DFT results

As$_2$Cs$_2$Ge [Ibam, #72], sulfur substituting for arsenic, 1 in 12
functional: r²SCAN
net magnetic moment of the simulation cell (spin only): 1 μ_B
maximum site-projected spin moment: 0.191 μ_B

L12 Ni3Fe [Pm-3m], Al substituting for Ni, 1 in 24
functional: r²SCAN+rVV10
remark: doubtful
net magnetic moment of the simulation cell (spin only): 40.27 μ_B

K4CdCl6 [R-3c], neutral Cd-on-K antisite (8-fold site), 44-atom cell
functional: Hartree-Fock
net magnetic moment of the simulation cell (spin only): 1 μ_B
maximum site-projected spin moment: 0.453 μ_B

Sr2CoWO6 [P21/c], Mo substituting for W, 1 in 4
functional: WC
net magnetic moment of the simulation cell (spin only): 12 μ_B
maximum site-projected spin moment: 2.558 μ_B

barium vanadium nitride Ba$_2$VN$_3$ [Cmce, #64], germanium substituting for nitrogen (site 2 of 3), 1 in 12
functional: TASK
net magnetic moment of the simulation cell (spin only): 1 μ_B
maximum site-projected spin moment: 0.348 μ_B

molybdenum gallium oxide MoGaO$_4$ [I4$_1$md, #109], neutral molybdenum-on-gallium antisite defect, 36-atom cell
functional: HSE
net magnetic moment of the simulation cell (spin only): 9 μ_B
maximum site-projected spin moment: 1.325 μ_B

Cd3Zn4O7 [Cm], neutral Cd vacancy (site 1 of 3), 28-atom cell
functional: WC
net magnetic moment of the simulation cell (spin only): 1.947 μ_B
maximum site-projected spin moment: 0.429 μ_B

CdI2-type Se$_2$Sn, cobalt substituting for tin, 1 in 9
functional: GGA-PBEsol
remark: doubtful
net magnetic moment of the simulation cell (spin only): 0.000 μ_B
maximum site-projected spin moment: 0.000 μ_B

3R-CuFeO$_2$, zinc substituting for copper, 25% Zn
functional: r²SCAN
net magnetic moment of the simulation cell (spin only): 19 μ_B
maximum site-projected spin moment: 4.069 μ_B

strontium gallium oxide SrGa$_2$O$_4$ [I$\bar{4}$2d, #122], neutral strontium monovacancy, 28-atom cell
functional: GGA-PBEsol
net magnetic moment of the simulation cell (spin only): 2 μ_B
maximum site-projected spin moment: 0.182 μ_B

ZrSiO4 [I41/amd], Mo substituting for Zr, 1 in 6
functional: GGA-PBEsol
net magnetic moment of the simulation cell (spin only): 2 μ_B
maximum site-projected spin moment: 1.304 μ_B

BaHfS3 [R-3c], neutral S vacancy, 30-atom cell
functional: r²SCAN
remark: doubtful
net magnetic moment of the simulation cell (spin only): 0.419 μ_B
maximum site-projected spin moment: 0.030 μ_B

yttrium silver tungsten oxide YAgW$_2$O$_8$ [C2/m, #12], neutral silver-on-tungsten antisite defect (4-fold site), 24-atom cell
functional: GGA-PBEsol
net magnetic moment of the simulation cell (spin only): 1 μ_B
maximum site-projected spin moment: 0.189 μ_B

AuCl$_2$Cs$_4$H [P2/m, #10], sulfur substituting for chlorine (site 1 of 2), 1 in 8
functional: GGA-PBEsol
net magnetic moment of the simulation cell (spin only): 1 μ_B
maximum site-projected spin moment: 0.445 μ_B

BaNiO3 (barium nickelate) [P6_3mc, no. 186], Se_Ni center, 1-in-6 replacement
functional: PBEsol+SOC
net magnetic moment of the simulation cell (spin only): 1.998 μ_B
maximum site-projected spin moment: 1.388 μ_B
highest atom-resolved orbital moment m$_L$ in absolute value: 0.094 μ_B

Na2AcYS4 [P2/m], As substituting for S (next to 2 Ac, 3 Na and 1 Y), 1 in 16
functional: r²SCAN+D3(BJ)-ATM
net magnetic moment of the simulation cell (spin only): 1 μ_B

sodium manganese chloride Na$_2$Mn$_3$Cl$_8$ [R$\bar{3}$m, #166], fluorine substituting for chlorine (3-fold site), 1 in 16
functional: PBEsol+U
net magnetic moment of the simulation cell (spin only): 30 μ_B
maximum site-projected spin moment: 4.745 μ_B

ClCs$_5$F$_4$ [C2/m, #12], neutral hydrogen interstitial defect, 30-atom cell
functional: TM
remark: doubtful: the moment doesn't fit the electron count, so bands are partly filled on this k-mesh
net magnetic moment of the simulation cell (spin only): 0.750 μ_B
maximum site-projected spin moment: 0.026 μ_B

cadmium zinc telluride CdZn$_5$Te$_6$ [P3m1, #156], antimony substituting for zinc (site 4 of 5), 1 in 15
functional: r²SCAN+D3(BJ)-ATM
net magnetic moment of the simulation cell (spin only): 1 μ_B
maximum site-projected spin moment: 0.356 μ_B

cadmium tin oxide Cd$_6$SnO$_8$ [Fm$\bar{3}$m, #225], neutral oxygen self-interstitial, 30-atom cell
functional: r²SCAN
net magnetic moment of the simulation cell (spin only): 0.000 μ_B
maximum site-projected spin moment: 0.000 μ_B

FHK$_2$ [P4/mmm, #123], barium substituting for potassium (next to 4 F and 2 H), 1 in 16
functional: r²SCAN
remark: doubtful: the moment doesn't fit the electron count, so bands are partly filled on this k-mesh
net magnetic moment of the simulation cell (spin only): 0.737 μ_B
maximum site-projected spin moment: 0.099 μ_B

chalcopyrite As$_2$SnZn, tantalum substituting for zinc, 10% Ta
functional: SOGGA
remark: doubtful: the moment doesn't fit the electron count, so bands are partly filled on this k-mesh
net magnetic moment of the simulation cell (spin only): 1.125 μ_B
maximum site-projected spin moment: 0.485 μ_B

intermetallic Ta$_2$CrFe [Fm$\bar{3}$m, #225], neutral tantalum monovacancy, 32-atom cell
functional: mTASK
remark: doubtful
net magnetic moment of the simulation cell (spin only): 20.96 μ_B

gallium sulfide GaS [R$\bar{3}$m, #166], chromium substituting for sulfur, 12.5% Cr
functional: LDA
net magnetic moment of the simulation cell (spin only): 3.933 μ_B
maximum site-projected spin moment: 3.147 μ_B